At the GGA-PBE level, Ti3Pt2CuAl6 in Imm2 shows a density of states N(E) averaged over approximately EF ± 0.4 eV of 0.517 states/eV per atom.
According to WC, Nb3S4 in P6_3/m, No. 176 (remark: doubtful) has a density of states N(E) averaged over approximately EF ± 0.4 eV of 0.386 states/eV per atom.
According to GGA-PBEsol, YFe3GaBi in P-6m2, No. 187 has a density of states N(E) averaged over approximately EF ± 0.4 eV of 0.659 states/eV per atom and a highest spin moment of any atom of 2.061 μB.
At the GGA-PBEsol level, ordered W0.375Mo0.625N in Cm, No. 8 shows a density of states N(E) averaged over approximately EF ± 0.4 eV of 0.391 states/eV per atom.
At the rSCAN level, Hf8N5 in P-4m2 (+3.6% uniaxial strain along [001]) shows a density of states N(E) averaged over approximately EF ± 0.4 eV of 0.414 states/eV per atom.
At the GGA-PBE level, Al5BN3P3 in Cm (at 6 GPa) shows a density of states N(E) averaged over approximately EF ± 0.4 eV of 0.083 states/eV per atom.
At the LAK level, Pb3Ge13 in P3m1 (+0.75% shear strain between [1-100] and [0001]) shows a density of states N(E) averaged over approximately EF ± 0.4 eV of 0.127 states/eV per atom.
According to GGA-PBEsol, GaAl5N3As3 in P3m1, No. 156 (on the lattice of GaAl5N3P3) has a density of states N(E) averaged over approximately EF ± 0.4 eV of 0.120 states/eV per atom, an arithmetic mean of the Voigt and Reuss shear moduli of 38.53 GPa, an aggregate Young's modulus Y (VRH) of 105.1 GPa, a C11 of 176.7 GPa, a C12 of 91.80 GPa and a C13 of 104.0 GPa.
According to r²SCAN, ordered Ta0.25Nb0.75O2 in C2/m, No. 12 (at 5 GPa) has a density of states N(E) averaged over approximately EF ± 0.4 eV of 0.409 states/eV per atom.
At the LDA level, NbW3Te8 in Pm, No. 6 shows a density of states N(E) averaged over approximately EF ± 0.4 eV of 0.357 states/eV per atom.
At the GGA-PBE level, PbRu3O8 in Cmmm shows a density of states N(E) averaged over approximately EF ± 0.4 eV of 0.620 states/eV per atom.
At the r²SCAN level, SrMg4Al in P-6m2, No. 187 shows a density of states N(E) averaged over approximately EF ± 0.4 eV of 0.379 states/eV per atom.
According to GGA-PBEsol, ordered Hf0.25Zr0.75N in P-3m1, No. 164 (at 4 GPa) has a density of states N(E) averaged over approximately EF ± 0.4 eV of 0.255 states/eV per atom.
At the LDA level, Si2CGe in P3m1 (-0.75% uniaxial strain along [0001]) shows a density of states N(E) averaged over approximately EF ± 0.4 eV of 0.173 states/eV per atom.
At the GGA-PBE level, Rh5PtB6 in R32, No. 155 (+1% biaxial strain in the (0001) plane) shows a density of states N(E) averaged over approximately EF ± 0.4 eV of 0.239 states/eV per atom.
At the LDA level, TiV3O8 in Cm, No. 8 shows a density of states N(E) averaged over approximately EF ± 0.4 eV of 0.448 states/eV per atom, a near-EF spin polarization of 79.04 % and a highest spin moment of any atom of 1.100 μB.
At the rVV10 level, Ge2As2Te5 in P3m1 shows a density of states N(E) averaged over approximately EF ± 0.4 eV of 0.303 states/eV per atom and a configurational energy relative to the ordered P-3m1 structure containing 29% unlike pairs of 6.700 meV/atom.
According to PBE+D3(BJ), NbSSe in P-6m2, No. 187 (P-6m2 order with 35% unlike pairs) (remark: doubtful) has a density of states N(E) averaged over approximately EF ± 0.4 eV of 0.694 states/eV per atom.
According to r2SCAN+D3(BJ), Al3B5As8 in P3m1, No. 156 has a density of states N(E) averaged over approximately EF ± 0.4 eV of 0.287 states/eV per atom.
At the GGA-PBE level, VW3Ge2Si6 in Cm, No. 8 shows a density of states N(E) averaged over approximately EF ± 0.4 eV of 0.261 states/eV per atom.
According to GGA-PBEsol, Sn in P4/nmm, No. 129 (+2% uniaxial strain along [001]) has a density of states N(E) averaged over approximately EF ± 0.4 eV of 0.515 states/eV per atom, an ω_max(Γ) of the simulation cell of 106.5 cm⁻¹, a strain energy per atom of 12.00 meV/atom and an axial stress under uniaxial loading (tensile positive) of -2.460 GPa.
According to SCAN, LaRh3 in R-3m, No. 166 (at 12 GPa) has a density of states N(E) averaged over approximately EF ± 0.4 eV of 0.835 states/eV per atom.
At the GGA-PBEsol level, MnFe2Pt3Ni6 in Pmm2 (+4.5% shear strain between [001] and [100]) shows a density of states N(E) averaged over approximately EF ± 0.4 eV of 0.861 states/eV per atom, a near-EF spin polarization of -29.61 %, a highest spin moment of any atom of 3.336 μB, a strain energy per atom of 10.64 meV/atom and a τ_shear of 6.273 GPa.
At the SCAN level, LaPb3 in Pm-3m shows a density of states N(E) averaged over approximately EF ± 0.4 eV of 0.539 states/eV per atom.